DFT results

At the GGA-PBEsol level, HgMoN2 [P63mc] shows a heat of formation of -0.03 eV/atom.